DFT results

[ωB97M-V//r2SCAN+rVV10] amorphous Si3N4 with 4.3×10¹⁴ cm⁻² NH2 and 4.3×10¹⁴ cm⁻² NH, reaction N-H* + Ru(EtCp)2 → N-Ru(EtCp)* + EtCpH (Ru(EtCp)2 = bis(ethylcyclopentadienyl)ruthenium) at a full inhibitor layer of methanesulfonic acid (bound by MeSO3H + NH2* → CH3SO3* + NH3; 3.4 per nm²), less one molecule per cell,, 1.16 nm² surface unit cell (remark: not checked against measurements; a spectator ligand has slipped on or left its metal; an unconfirmed saddle; its edge-sharing tetrahedra may be unusually reactive; one patch of a glass that a learned potential made; the slab has a lower form): transition-state energy relative to the separated reactants = 2.81 eV, activation barrier relative to the adsorbed state = 3.84 eV, transition-state energy difference between the inhibited and uninhibited surfaces (inhibited − uninhibited, each at its best site) = 0.82 eV
[r2SCAN+rVV10] bare Cu(111) surface, reaction Ru(tmm)(CO)3 → Ru(tmm)(CO)2* + CO* (Ru(tmm)(CO)3 = tricarbonyl(trimethylenemethane)ruthenium) at a full inhibitor layer of pivalic acid (bound by tBuCOOH → C5H9O2* + ½ H2; 3.4 per nm²), 1.48 nm² surface unit cell (remark: not checked against measurements; an unconfirmed saddle; the inhibitors move aside, over an unknown barrier): transition-state energy relative to the separated reactants = 1.52 eV, activation barrier relative to the adsorbed state = 1.98 eV, transition-state energy difference between the inhibited and uninhibited surfaces (inhibited − uninhibited, each at its best site) = 2.27 eV
[ωB97M-V//r2SCAN+rVV10] amorphous SiO2 surface with an OH density of 4.1 nm⁻², reaction O-H* + HfCp2Cl2 → O-Hf(C5H5)Cl2* + CpH (HfCp2Cl2 = dichlorobis(cyclopentadienyl)hafnium) at a full inhibitor layer of acetic acid (bound by AcOH + OH* → C2H3O2* + H2O; 3.4 per nm²), less one molecule per cell,, 1.45 nm² surface unit cell (remark: not checked against measurements; one patch of a glass that a learned potential made; the slab has a lower form): transition-state energy relative to the separated reactants = 0.89 eV, activation barrier relative to the adsorbed state = 1.96 eV, transition-state energy difference between the inhibited and uninhibited surfaces (inhibited − uninhibited, each at its best site) = 0.71 eV, ΔE, separated reactants → adsorbed products = -0.59 eV, reaction energy from the separated reactants to the separated products = -0.09 eV
[optB88-vdW//r2SCAN+rVV10] bare Ru(0001) surface, reaction Hf(NMe2)4 → Hf(NMe2)3* + NMe2* (Hf(NMe2)4 = tetrakis(dimethylamido)hafnium) at a full inhibitor layer of diethyl sulfide (bound by Et2S → C2H5S* + C2H5*; 2.5 per nm²), 1.57 nm² surface unit cell (remark: not checked against measurements; an unconfirmed saddle; the inhibitors move aside, over an unknown barrier): transition-state energy relative to the separated reactants = 0.50 eV, activation barrier relative to the adsorbed state = 1.57 eV, transition-state energy difference between the inhibited and uninhibited surfaces (inhibited − uninhibited, each at its best site) = 3.06 eV
[HSE06-D3(BJ)//r2SCAN+rVV10] amorphous HfO2 with 6.7 OH per nm², reaction O-H* + HfCp(OMe)3 → O-Hf(OMe)3* + CpH (HfCp(OMe)3 = (cyclopentadienyl)trimethoxohafnium) at a full inhibitor layer of bis(dimethylamino)dimethylsilane (bound by SiMe2(NMe2)2 + H* → SiC4H12N* + C2H7N; 1.7 per nm²), less one molecule per cell,, 1.19 nm² cell (remark: not checked against measurements; a higher saddle may lie on the way; one patch of a glass that a learned potential made): transition-state energy relative to the separated reactants = -0.72 eV, activation barrier relative to the adsorbed state = 1.29 eV, transition-state energy difference between the inhibited and uninhibited surfaces (inhibited − uninhibited, each at its best site) = 0.88 eV
[optB88-vdW//r2SCAN+rVV10] bare W(110) surface, reaction Hf(OtBu)4 → C16H35HfO4* + H* (by C-H scission; Hf(OtBu)4 = tetrakis(tert-butoxo)hafnium) at a full inhibitor layer of bis(dimethylamino)dimethylsilane (bound by SiMe2(NMe2)2 → SiC4H12N* + C2H6N*; 1.3 per nm²), less one molecule per cell,, 1.48 nm² surface unit cell (remark: not checked against measurements): transition-state energy relative to the separated reactants = -0.16 eV, transition-state energy difference between the inhibited and uninhibited surfaces (inhibited − uninhibited, each at its best site) = 2.20 eV, ΔE, separated reactants → adsorbed products = -1.44 eV
[optB88-vdW//r2SCAN+rVV10] amorphous TiO2 with 4.1 OH per nm², reaction [C6H6N]* + MoO2Cl2 → Cl* + [C6H6N]MoO2Cl at a full inhibitor layer of aniline (bound by aniline + OH* → C6H6N* + H2O; 2.7 per nm²), 1.46 nm² cell (remark: not checked against measurements; an unconfirmed saddle; one patch of a glass that a learned potential made): transition-state energy relative to the separated reactants = -0.62 eV, activation barrier relative to the adsorbed state = 0.85 eV
[optB88-vdW//r2SCAN+rVV10] wz-CoO(0001) with 5.7 bridging OH nm⁻², as a model of the native oxide on cobalt, reaction Ru(tmm)(CO)3 → Ru(tmm)(CO)2* + CO (Ru(tmm)(CO)3 = tricarbonyl(trimethylenemethane)ruthenium) at a full inhibitor layer of acetylacetone (enol) (bound by Hacac + OH* → C5H7O2* + H2O; 2.8 per nm²), 1.40 nm² surface unit cell (remark: not checked against measurements; a higher saddle may lie on the way; this method nearly closes the oxide's gap): transition-state energy relative to the separated reactants = 1.86 eV, activation barrier relative to the adsorbed state = 2.62 eV, transition-state energy difference between the inhibited and uninhibited surfaces (inhibited − uninhibited, each at its best site) = 1.24 eV